Crystal & System & Theory & Remark & Segregation energy from its most stable site in bulk Mo (negative if bound) [eV] \\
\hline
interstitial F at the asymmetric 52.2° grain boundary (3 -4 0)/(2 -11 10) (Σ75) in bcc Mo & site ranked 92 of 129 from the most stable by a learned potential, 0.67 solute atoms per nm² & r2SCAN & not checked against measurements & -0.89 \\